Heusler SnPd2Sc (space group Fm-3m, cubic), tungsten atom occupying a scandium lattice site, 1 in every 8 substituted
functional: TM
remark: doubtful: it includes the strain energy of another functional's geometry
substitutional energy: 3.77 eV

cubic antiperovskite SnBa3O, arsenic atom occupying an oxygen lattice site, 1 in every 8 substituted
functional: GGA-PBEsol
remark: doubtful
substitutional energy: 5.25 eV

SnLa2CaN (space group P2/m, monoclinic), sulfur atom occupying a nitrogen lattice site, 1 in every 6 substituted
functional: LDA
remark: doubtful: it includes the strain energy of another functional's geometry
substitutional energy: 0.18 eV

Zr2AgIn (space group I4/mmm), Pb substituting for In, 1 in 8
functional: PET-OMat-S (machine-learned potential)
substitutional energy: 0.22 eV